ordered Mg0.5Zn0.5O(100) surface [Pna2_1, no. 33], 5.7 Å film
functional: r2SCAN
ionisation energy: 5.9 eV

Au3CuNi2Sn6 [P-31m, no. 162]
functional: SevenNet-0 (machine-learned potential)
bulk modulus K: 89 GPa

PdSn [Pnma], (110) surface, 8.3 Å film
functional: PBEsol
near-Fermi-level density of states (DOS, window half-width ≈ 0.2 eV): 0.458 states/eV per atom

Co3Zn [P-6m2, no. 187], neutral Co vacancy defect (next to 9 Co and 3 Zn), 36-atom cell, Zn-rich
functional: SevenNet-l3i5 (machine-learned potential)
defect formation energy: 1.3 eV